{"compound": "Pd3AuP8", "space_group": "R-3", "method": "r2SCAN", "main component V_zz of the EFG tensor at Au [×10²¹ V/m²]": -0.95, "EFG asymmetry (Au)": 0.00, "unsigned quadrupole coupling constant (QCC) of Au [MHz]": 12.6, "max. NQR freq. (Au) [MHz]": 6.30}
{"compound": "Ba2Ti4O9F2", "space_group": "C2/m, no. 12", "system": "S replacing F, in the growth that favours it most", "method": "r2SCAN with HSE06 band edges", "remark": "further charges may be stable", "formation energy at the VBM for charge state +1 [eV]": 0.25}
{"compound": "VFeSb", "space_group": "P-3m1, no. 164", "method": "r2SCAN", "Bader volume averaged over V sites [Å3]": 11.9, "Bader volume averaged over Fe sites [Å3]": 13.1, "Bader volume averaged over Sb sites [Å3]": 23.5}
{"compound": "Sr2CuCrO3S", "space_group": "P4/nmm, no. 129", "method": "r2SCAN with spin–orbit coupling", "MCA constant [MJ/m³]": -0.023, "magnetocrystalline energy [meV per magnetic atom]": -0.017}
{"compound": "CuAu-I ordered InGaAs2", "space_group": "P-4m2", "system": "O on As's site", "method": "HSE06", "remark": "further charges may be stable", "charge-state transition level (+1/-1) referenced to the VBM [eV]": 0.60, "charge-state transition level (+1/-1) under the CBM [eV]": 0.10}
{"compound": "Pb2ZrTiO6(110) [perovskite (100)]/SrMg2Sb2(0001) junction", "method": "r2SCAN+rVV10 with HSE06 band edges", "remark": "this method missed its lab check", "conduction band offset ΔE_c (positive if lower in the substrate) [eV]": -0.93}
{"compound": "ScCo2P2", "space_group": "I4/mmm", "method": "r2SCAN with spin–orbit coupling", "MCA constant [MJ/m³]": 0.11, "magnetocrystalline energy [meV per magnetic atom]": 0.022}
{"compound": "GeS(001)/MgIn2S4(100) interface", "method": "r2SCAN+rVV10", "work of separation per unit area [J/m²]": 0.35, "interface dipole barrier [eV]": -0.46}
{"compound": "CoAu2Sn4", "space_group": "C2/m, no. 12", "method": "r2SCAN", "EFG asymmetry (Co)": 0.32, "main component V_zz of the EFG tensor at Au [×10²¹ V/m²]": -19.5, "EFG asymmetry (Au)": 0.33}
{"compound": "MgInRhO4", "space_group": "P4_122, no. 91", "method": "GW (G₀W₀@r2SCAN)", "calculated band gap E_g [eV]": 2.6}
{"compound": "MgCd4S5", "space_group": "R3m", "method": "r2SCAN with spin–orbit coupling", "intrinsic charge-carrier density (n_i, 900 K) [per cm³]": 5.2e+14}
{"compound": "Au2S", "space_group": "Pn-3m", "system": "electrons", "method": "HSE06 with spin–orbit coupling", "thermoelectric power at 300 K and a carrier density of 1e+21 cm⁻³ [uV/K]": -35}